First-principles data

Crystal, Symmetry, System, Theory, "Displacement u⊥ from the bulk lattice site (normal to the vicinal plane, positive outwards) [Å]", Average relative bond-length change Δd/d_bulk [%], Centroid of the occupied d-projected DOS with respect to EF [eV]
Cu, Fm-3m, "kink in the step along [011] on the (100) surface, unreconstructed, from the vicinal (11 -2 1) surface with kinks 7.6 Å apart and terraces 9.3 Å wide, for the Cu atom with 9 neighbours within 3.03 Å", DFT-PBEsol, 0.02, -0.2, -2.55
Rh (rhodium metal), Fm-3m, "[11-2]-oriented open step edge on the (111) face, unreconstructed, one layer high, from the vicinal (465) surface with terraces 13.3 Å wide, for the Rh atom with 10 neighbours within 3.20 Å", DFT-PBEsol, 0.03, -0.2, -2.73